HSE06 on r2SCAN geometries predicts that an O atom (bonded to 2 In and 2 Zn; 2.99 Å from the defect) at an O vacancy holding one H (charge +1; as H on metal; the missing O was bonded to 1 In, 1 Ga and 1 Zn; nearest metals Ga at 1.8 Å, Zn at 1.9 Å, In at 2.2 Å, In at 3.5 Å and Ga at 3.5 Å) in amorphous In-Ga-Zn-O (In:Ga:Zn = 2:1:2) (remark: such values missed their lab check; a learned potential made the glass) has a C_Q(¹⁷O) of 3.76 MHz.
PW6B95-D3(BJ)//ωB97X-D3(BJ) gives the vapor-phase ligand metathesis of MoCl₅ with SiH₂I₂ giving MoCl₄I and SiH₂ClI (remark: not checked against measurements) an activation enthalpy at 298 K relative to the separated reactants on the doublet surface of 44.2 kJ/mol.
scalar-relativistic r2SCAN gives an isolated system of one neutral beryllium atom and one neutral calcium atom (classical trajectories on the repulsive branch of the lowest potential curve found, Ca impinging on stationary Be, laboratory impact energy) (remark: not checked against measurements) a stopping cross section due to elastic nuclear collisions at 545 eV of 317 eV Å², a stopping cross section due to elastic nuclear collisions at 1634 eV of 453 eV Å², a stopping cross section due to elastic nuclear collisions at 5447 eV of 579 eV Å² and a stopping cross section due to elastic nuclear collisions at 16341 eV of 625 eV Å².
r2SCAN meta-GGA predicts that the (100) surface plane of magnesium aluminium oxide (MgAl₂O₄) [Fd3̄m] (spinel structure, 16.2 Å slab, relaxed in the 1×1 cell, a corrugated cut whose sides interlock by 0.22 Å, with O outermost on both sides, for the Mg atom 1.23 Å below the outermost atom) (remark: the slab may have begun to change phase, so it may depend on the thickness) has an outward displacement from the ideal bulk position of -0.14 Å, an in-plane shift Δr∥ from the bulk lattice site of 0.97 Å, a q_Bader of 1.70 e and a minimum Mg-O distance of 2.004 Å.
r2SCAN-D4//ωB97X-D3(BJ) predicts that the gas-phase dissociative electron attachment e⁻ + IrMeCl3 → IrCl3 + CH3⁻ (remark: not checked against measurements) has a 0 K thermochemical threshold energy of 2.32 eV.
B2GP-PLYP-D3(BJ)//ωB97X-D3(BJ) predicts that gaseous AlMe(NH2)2 (name: diamido(methyl)aluminium) (remark: not checked against measurements) has an adiabatic IE of 8.94 eV.
scalar-relativistic r2SCAN gives an isolated system of one neutral indium atom and one neutral thallium atom (lowest electronic state found, unrestricted calculation) a mean-square total spin ⟨S²⟩ at a distance of 0.9 Å of 0.00, a mean-square total spin ⟨S²⟩ at a distance of 1 Å of 0.00, a mean-square total spin ⟨S²⟩ at a distance of 1.1 Å of 0.00, a mean-square total spin ⟨S²⟩ at a distance of 1.2 Å of 2.01, a mean-square total spin ⟨S²⟩ at a distance of 1.3 Å of 2.01 and a mean-square total spin ⟨S²⟩ at a distance of 1.4 Å of 2.01.
CCSD(T)-corrected RPA+rSE//r2SCAN+rVV10 predicts that SiCl₄ adsorbate on Si(111) with a complete Si–Cl termination layer (undissociated, 0.87 molecules/nm²) (remark: not checked against measurements) has an adsorption energy (negative if bound) of -0.31 eV.
r2SCAN+rVV10 gives bis(cyclopentadienyl)ruthenium adsorbed on a full inhibitor layer of 3-hexyne (bound by hexyne → C6H9* + ½ H2; 3.2 per nm²), less one molecule per cell, on clean ruthenium (0001) surface (surface cell area 1.57 nm²) (remark: not checked against measurements) an adsorption energy for molecular (undissociated) adsorption, negative if favorable of -0.59 eV.
PBE0-D3(BJ)//ωB97X-D3(BJ) gives the gas-phase dissociative ionization e⁻ + NbF4(NHMe) → NbF3(NHMe) + F⁺ + 2 e⁻ (remark: not checked against measurements) a 0 K thermochemical threshold energy of 22.67 eV.
rev-vdW-DF2 gives the decomposition of CO* into C* and O* over Rh(111) with a pre-existing adlayer of 6.0 CO/nm² (supercell area of 1.01 nm²) (remark: this method missed its lab check on clean surfaces' barriers) an energy barrier for the surface reaction from the adsorbed initial state of 2.94 eV, an activation energy of the reverse reaction from the separately adsorbed products of 1.59 eV, a TS energy vs. gas-phase reactant of 1.04 eV and a ΔEa,app (covered − clean), with gas-phase reference states of 0.34 eV.
harmonic transition-state theory on optB88-vdW//rev-vdW-DF2 predicts that SiC_ad → Cad + Si_ad on Al/Co-terminated CoAl(110) (remark: the same calculation in rev-vdW-DF2 missed its lab check on barriers) has a log10 k_fwd (s⁻¹) at 200 °C of 8.5, a log10 k_fwd (s⁻¹) at 300 °C of 9.2, a log10 k_fwd (s⁻¹) at 400 °C of 9.8 and a log10 of the reverse rate coefficient in s⁻¹ per surface site at 300 °C, for unit coverages of the reacting species of 4.8.